Calculated properties

clean (0001) surface of ruthenium versus AlN(0001) with 3/4 ML of NH2 and 1/4 ML of NH3 bound atop the surface Al atoms, initial uptake of bis(ethylcyclopentadienyl)ruthenium after the inhibitor (dimethylamino)trimethylsilane (100 Pa; a layer with a one-molecule gap in each cell wherever it stays), at 10 Pa precursor by transition-state theory on optB88-vdW//r2SCAN+rVV10 (no better than guessing on published processes) (remark: r2SCAN+rVV10 missed its lab check on sticking probabilities; first steps on ideal surfaces, not a film's selectivity; this approach missed its lab check on selectivity; uptake on AlN may be too low; uptake on Ru(0001) may be too high) => log10 of the uptake rate ratio of Ru(0001) to AlN at 150 °C 32.4, log10 of the uptake rate ratio of Ru(0001) to AlN at 250 °C 27.1, log10 of the uptake rate ratio of Ru(0001) to AlN at 350 °C 23.4